Calculated properties

When a V monomer on Ni(100) is calculated with RPBE (remark: functionals disagree on its spin), the energy change when the adatom swaps with a surface atom is -0.539 eV.
When a single adatom of Mo on Al(111) with one quarter of its top-layer sites taken by Sn is calculated with r²SCAN+rVV10 (remark: the adatom is metastable, as it's lower once it enters or rearranges the surface; the adatom is partly embedded, or the surface buckles under it; the added element's arrangement is assumed), the energy change when the adatom swaps with a surface atom is -2.073 eV.
We ran PBEsol on a single Nb adatom on Pd(100) (remark: the adatom is metastable, as it's lower once it enters or rearranges the surface) and found that its energy change when the adatom swaps with a surface atom is -1.191 eV.